Simulation summary

adsorbed Fe monomer on TiN(111) with a full NH overlayer that continues the N sublattice
functional: r2SCAN+rVV10
remark: an idealized termination
nearest-neighbor N distance at the lowest-energy site: 1.91 Å
elevation above the unadsorbed surface's outermost atom at the energetically lowest site: -0.14 Å
Bader charge at the lowest-energy site: 0.89 e
adatom local spin magnetic moment, magnitude, by Hirshfeld analysis at the energetically most favorable site: 3.03 Bohr magnetons